{"compound": "largely disordered Re3Pb on amorphous ZrO2 with 2 O/nm² between them", "method": "r2SCAN", "remark": "a learned potential made the glass", "work function of the separated electrode [eV]": 4.625, "rigid work of separation [J m-2]": 1.595}